{"formula": "saturated AlN(10-10) with one Al–NH₂ bond per topmost Al and one N–H bond per topmost N", "case": "band of the N-H stretch of weakly hydrogen-bonded NH bonded to three Al (2 modes per cell) at the reacting site before the step N-H* + SiMe3(NMe2) → N-SiMe3* + HNMe2, 0.9 nm² cell", "xc": "rev-vdW-DF2", "harmonic vibrational frequency (intensity-weighted average) [cm^-1]": 3175}
{"formula": "one Rh atom on a freestanding ML h-BN membrane with a single B-site vacancy (V_B)", "xc": "r²SCAN+rVV10", "remark": "not checked against measurements; leaving the opening costs more", "through-plane migration barrier across the sheet from the landing site [eV]": 2.57}
{"formula": "O-deficient orthorhombic Pca2_1 HfO₂ with uncompensated vacancies on 1.56% of the O sites", "case": "clamped to the polar phase's (001) plane at +2% biaxial strain, in its own lowest orientation, Hf32O63 cell", "xc": "HSE06 on r²SCAN+rVV10 geometries", "remark": "not checked against measurements", "offset of the highest occupied level from that of the polar Pca2_1 film, aligned at the anions [eV]": -0.04, "conduction band edge relative to that of the polar Pca21 film, with levels aligned at the anions [eV]": -0.01}
{"formula": "*RuCl₂(CO)₃ + *H → *RuCl(CO)₃ + *HCl on Ru(0001)", "xc": "rev-vdW-DF2", "remark": "this method missed its lab check; only an estimate, as no saddle converged", "E_act vs. separately adsorbed reactants [eV]": 1.73}
{"formula": "gaseous SiHClBr", "case": "name: bromochlorosilyl radical", "xc": "ωB97X-D3(BJ)", "Hirshfeld charge of the silicon atom [e]": 0.25, "Hirshfeld charge of the hydrogen atom [e]": -0.05, "Hirshfeld charge of the chlorine atom [e]": -0.11, "Hirshfeld charge of the bromine atom [e]": -0.09, "Hirshfeld spin density on Si": 0.70, "Hirshfeld spin density on H": 0.07}
{"formula": "Co(EtCp) adsorbed on Si-terminated CoSi2(111) precovered with 16.1 Si per nm²", "case": "1.49 nm² cell", "xc": "rev-vdW-DF2", "remark": "this method missed its lab check on clean surfaces; the clean surface's cell may differ in width", "ΔE_ads relative to the clean surface (positive = weaker adsorption) [eV]": 0.36}
{"formula": "Ga-doped monoclinic Hf₀.₅Zr₀.₅O₂ (P21/c) with Ga on 6.25% of cation sites and charge-compensating vacancies on 1.56% of O sites", "case": "clamped to the polar phase's (001) plane at -1% biaxial strain, in its own lowest orientation, one quasi-random Hf15Zr15Ga2O63 cell", "xc": "r²SCAN+rVV10", "remark": "not checked against measurements", "shortest edge length of the pseudo-cubic unit cell [angstrom]": 4.977, "second-longest pseudocubic lattice parameter [angstrom]": 5.191, "longest pseudocubic axis [angstrom]": 5.301}
{"formula": "(2,4-dimethylpentadienyl)(ethylcyclopentadienyl)ruthenium adsorbed on 4H-SiC(0001), with one OH on each top Si atom", "case": "coverage 1.02 per nm², intact", "xc": "ωB97M-V//r²SCAN+rVV10", "remark": "not checked against measurements; an idealized termination", "adsorption energy E_ads (negative = exothermic) [eV]": -0.87}
{"formula": "β-Si₃N₄(0001) with 6.0 OH/nm² and 6.0 NH/nm²", "case": "tetrakis(dimethylamido)hafnium adsorbed on a full inhibitor layer of bis(dimethylamino)dimethylsilane (bound by SiMe2(NMe2)2 + H* → SiC4H12N* + C2H7N; 2.0 per nm²), 1.50 nm² cell", "xc": "r²SCAN+rVV10", "remark": "not checked against measurements; the slab has a lower form", "molecular ΔE_ads (negative for binding) [eV]": -0.57}
{"formula": "H-covered Si₀.₅Ge₀.₅(100)-(2×1) in which both atoms of every dimer carry one H each", "case": "reaction PH3 → PH2* + H* (opening one of the surface's Si-Ge bonds), 1.22 nm² cell", "xc": "ωB97M-V//r²SCAN+rVV10", "remark": "not checked against measurements; one random arrangement of the alloy", "ΔE_rxn (separated reactants → adsorbed products) [eV]": -0.30}
{"formula": "diamond-cubic Ge", "sg": "Fd-3m", "case": "Ga on Ge's site next to a vacancy of Ge, net spin 1 μB at charge -2 and 0 μB at charge -3", "xc": "HISS", "remark": "such values missed their lab check", "relaxation energy in charge state -2, from the equilibrium geometry of charge state -3 [eV]": 0.10, "Huang-Rhys parameter for charge state -2, from the relaxed geometry of charge state -3": 8.7, "effective harmonic phonon energy of the q = -2 potential energy curve in the -2/-3 configuration coordinate diagram [meV]": 12, "relaxation energy in charge state -3, from the equilibrium geometry of charge state -2 [eV]": 0.19, "Huang-Rhys parameter for charge state -3, from the relaxed geometry of charge state -2": 14, "effective harmonic phonon energy of the q = -3 potential energy curve in the -2/-3 configuration coordinate diagram [meV]": 13}
{"formula": "Gd-substituted polar orthorhombic ZrO₂ with Gd on 6.25% of cation sites and 1.56% of the O sites vacant to compensate it", "case": "(111) film at -2% biaxial strain, one quasi-random Zr30Gd2O63 cell, uniform polarization reversal through the tetragonal structure", "xc": "r²SCAN+rVV10", "remark": "the polar phase is strongly distorted; 4f levels left out", "volume per cation site (TS) [Å3]": 33.85, "computed energy gap (at the transition state) [eV]": 4.15}
{"formula": "the gas-phase reaction Fe(CO)4(thf) → Fe(CO)4 + THF", "case": "thf: tetrahydrofuran", "xc": "a collision-limit estimate on CCSD(T)//PBE0-D3(BJ)", "remark": "not checked against measurements; a ground state's spin is unsure; a large T1 diagnostic", "log₁₀ of the upper-bound high-pressure-limit rate coefficient in s⁻¹ at 200 °C": 8.0, "log₁₀ of the upper-bound high-pressure-limit rate coefficient in s⁻¹ at 300 °C": 10.0, "log₁₀ of the upper-bound high-pressure-limit rate coefficient in s⁻¹ at 400 °C": 11.5}
{"formula": "the gas-phase dissociative ionization e⁻ + CrI → Cr + I⁺ + 2 e⁻", "xc": "ωB97M-V//ωB97X-D3(BJ)", "remark": "not checked against measurements; includes a large, rough spin-orbit shift", "reaction threshold energy from thermochemistry at 0 K [eV]": 12.97}
{"formula": "a C dangling bond (backed by three Si) near the interface of SiO2 on the polar faces of 4H-SiC", "case": "0.8 Å into the 4H-SiC from interface 2, the C face, (000-1), of 4H-SiC against SiO2, total charge 0, reaction: C-F + H2O → C-OH + HF", "xc": "r2SCAN", "remark": "one path at one site in one model; an end point may not be fully relaxed; not checked against measurements", "activation energy for the reverse reaction, Ea,r [eV]": 3.84}
{"formula": "adsorption structure of HfI₄ on bare, non-hydroxylated α-Al₂O₃(0001)", "case": "coverage 0.73 per nm², intact", "xc": "rev-vdW-DF2//r²SCAN+rVV10", "remark": "not checked against measurements; at best metastable, as a reacted form is lower in r2SCAN+rVV10", "adsorption energy E_ads (negative = exothermic) [eV]": -3.68}
{"formula": "aqueous cleavage of the Si-O bond of Si(CH3)3-OSi(OH)3 (a cluster model of a silylated oxide or low-k film) by HF with acetic acid", "case": "3 further explicit waters, etchant at 1 mol/L, its parts already together, associative path", "xc": "ωB97M-V/C-PCM//B3LYP-D4", "remark": "this method missed its lab check", "overall free-energy barrier ΔG‡ (25 °C, largest climb from the reactants or any earlier minimum) [kJ mol⁻¹]": 112.1, "log10 of the Eyring rate constant per bond (s⁻¹) at 25 °C and 1 M preassociated etchant": -6.8}
{"formula": "adatom of silicon on the Si-terminated (021) facet of TiSi₂ (C49)", "case": "top atoms shifted to the lowest form found in the cut's own cell", "xc": "RPBE", "remark": "not checked against measurements; uses lower magnetic states in which it wasn't relaxed", "E_f^eff at 300 °C (relative to stoichiometric bulk) [eV]": 0.35}
{"formula": "bare Pt(111)", "case": "one impact of a neutral 6.8 eV Xe atom, incident at 30° from the normal, on a line that passes 1.91 Å from Pt at the top and 0.58 Å from Pt at the top, slab at 0 K, depths below the host's highest atom, negative above it", "xc": "r²SCAN molecular dynamics", "remark": "one trajectory, not a mean", "total kinetic energy of the slab atoms after 161.7 fs [eV]": 1.98, "total kinetic energy of the slab atoms after 197.7 fs [eV]": 1.99, "total kinetic energy of the slab atoms after 233.7 fs [eV]": 1.35, "total kinetic energy of the slab atoms after 269.7 fs [eV]": 1.42, "total kinetic energy of the slab atoms after 305.7 fs [eV]": 1.75, "total kinetic energy of the slab atoms after 347.7 fs [eV]": 2.27}
{"formula": "the gas-phase reaction SiMe3(NC4H8) + H2O → SiMe2(NC4H8)(OH) + CH4", "case": "NC4H8: pyrrolidino", "xc": "CCSD(T)//PBE0-D3(BJ)", "reaction enthalpy change, ΔH_rxn (298 K) [kJ mol⁻¹]": -111.4}
{"formula": "hexagonal Nb₃PbS₆", "sg": "P6₃/mcm, no. 193", "case": "r2SCAN structure", "xc": "LAK", "ρ₀λ product along a (constant mean free path approximation) [×10⁻¹⁶ Ω m²]": 26.7, "ρλ along the c axis at constant λ [×10⁻¹⁶ Ω m²]": 612, "resistivity × mean free path (constant MFP, based on direction-averaged conductivity) [×10⁻¹⁶ Ω m²]": 39.1}
{"formula": "amorphous phase of In-Ga-Zn-O with 1:1:2 cation stoichiometry", "case": "11 non-hydroxyl O atoms (those within 4 Å of the defect) at interstitial H (charge -1; as a hydroxyl; nearest metals Zn at 2.4 Å, Zn at 2.5 Å, In at 2.7 Å, Zn at 2.8 Å and Zn at 3.3 Å)", "xc": "r2SCAN", "remark": "not checked against measurements; a learned potential made the glass; metals trap two of the electrons, and in HSE06 such forms are almost never as stable as charge +1; includes a lasting rearrangement of the glass; without the cell's charged background, about 0.2 eV higher per unit of positive charge", "average defect-induced change in the initial-state O 1s binding energy of the same atoms [eV]": 0.10}
{"formula": "Al(CH3)I2 adsorbed on Mo(110)", "xc": "r²SCAN+rVV10//rev-vdW-DF2", "remark": "the same calculation in rev-vdW-DF2 missed its lab check; a bond is so stretched that an adsorbate may be little more than its pieces; a pose with a barely broken bond is lower; some starts fell apart, so it may be short-lived", "E_ads (negative if bound) [eV]": -4.55, "energy of formation from Al(s), CH₄(g), HI(g) and H₂(g) [eV]": -5.87}
{"formula": "amorphous phase of In-Ga-Zn-O with 1:3:6 cation stoichiometry", "case": "O atom (neighbours Zn at 1.88 Å (which has 4 O), Zn at 1.97 Å (5 O), Zn at 2.01 Å (4 O), Ga at 2.15 Å (5 O); 3.74 Å from the defect) at interstitial H (charge -1; as H on metal; nearest metals Zn at 1.6 Å, Zn at 1.7 Å, Zn at 2.7 Å, Zn at 3.0 Å and Zn at 3.0 Å)", "xc": "r2SCAN", "remark": "not checked against measurements; a learned potential made the glass; usually not the lowest form at this charge; without the cell's charged background, about 0.2 eV higher per unit of positive charge; with the core hole its sign may differ", "ΔEB(O 1s, initial state) with respect to the pristine-film O average [eV]": -0.46, "O 1s binding energy shift without final-state effects, relative to the same atom in the absence of the defect [eV]": -0.52}